With r²SCAN, Reuss's bound at 300 K, we obtain for Ag10Te4Br3 [Cmcm] a r2SCAN Reuss-averaged bulk modulus at 300 K of 35.4 GPa.
Calculations on TmRu3B2 [P6/mmm, hexagonal] with r²SCAN, Reuss's bound at 300 K yield a r2SCAN Reuss-averaged bulk modulus at 300 K of 230.8 GPa.
Calculations on Y2Ir3Al9 [Cmcm, orthorhombic] with r²SCAN, Reuss's bound at 300 K yield a r2SCAN Reuss-averaged bulk modulus at 300 K of 134.4 GPa.
With r²SCAN, Reuss's bound at 300 K, we obtain for ScCoB2 [Pnma, orthorhombic] a r2SCAN Reuss-averaged bulk modulus at 300 K of 193.1 GPa.
Calculations on rock-salt TiC with r²SCAN, Reuss's bound at 300 K yield a r2SCAN Reuss-averaged bulk modulus at 300 K of 253.9 GPa. As measured, TiC (Fm-3m) has a bulk modulus of 242 GPa (rock-salt).
With r²SCAN, Reuss's bound at 300 K, we obtain for Tl2Ba2O3 [I213] a r2SCAN Reuss-averaged bulk modulus at 300 K of 46.2 GPa.
Calculations on NaLi4LuSi2O8 [Pbcm, orthorhombic] with r²SCAN, Reuss's bound at 300 K yield a r2SCAN Reuss-averaged bulk modulus at 300 K of 96.7 GPa.
Calculations on TbFeC2 [Amm2, orthorhombic] with r²SCAN, Reuss's bound at 300 K yield a r2SCAN Reuss-averaged bulk modulus at 300 K of 140.9 GPa.
Calculations on Nd3Gd(BO3)4 [Pm] with r²SCAN, Reuss's bound at 300 K yield a r2SCAN Reuss-averaged bulk modulus at 300 K of 114.5 GPa.
With r²SCAN, Reuss's bound at 300 K, we obtain for Li4AgF5 [C2/m, monoclinic] a r2SCAN Reuss-averaged bulk modulus at 300 K of 39.6 GPa.